Crystal & System & Method & Remark & Result \\
\hline
Al(CH$_3$)$_3$Cl adsorbed on the Mo(321) surface & - & optB88-vdW//rev-vdW-DF2 & the same calculation in rev-vdW-DF2 missed its lab check; some starts fell apart, so it may be short-lived & formation energy (reference phases: Al(s), CH$_4$(g), HCl(g), H$_2$(g)) -1.68 eV \\
nitrogen substituting for oxygen in amorphous InGaZnO$_4$ with a low density of 4.75 g/cm³ & averaged over sites, E$_F$ = CBM, ½N$_2$ and ½O$_2$ references & HISS & a learned potential made the glass; not checked against measurements, and a related check on crystals missed; a single hole may be bound too weakly & E$_f$ (q = 0) 4.71 eV \\